First-principles data

## Zr2InN (R-3m)
PET-OMAD-S (machine-learned potential) results
bulk modulus K: 127 GPa

## Sr₄La₂AlInO₂ (I4/mmm, No. 139)
MACE-MPA-0 (machine-learned potential) results
bulk modulus K: 47 GPa

## LuScV₂O₈ (I4̄m2, No. 119)
PET-OMAD-S+D3(BJ) (machine-learned potential) results
bulk modulus K: 156 GPa

## Ti₂W₅ (R3̄m, No. 166)
DFT (PBEsol) results
bulk modulus K: 249 GPa